Computed values

According to r2SCAN, SrIr3Ge7 (R-3c) has a resistivity times mean free path along worst axis of 54.7 ×10⁻¹⁶ Ω m².
At the r2SCAN level, ScFeC (Cmmm, No. 65) shows a resistivity times mean free path along worst axis of 48.6 ×10⁻¹⁶ Ω m².
According to r2SCAN, Ba₂MgRh₂ (Immm, No. 71) has a resistivity times mean free path along worst axis of 27.0 ×10⁻¹⁶ Ω m².
At the r2SCAN level, TiPd5P (P4/mmm) shows a resistivity times mean free path along worst axis of 33.6 ×10⁻¹⁶ Ω m².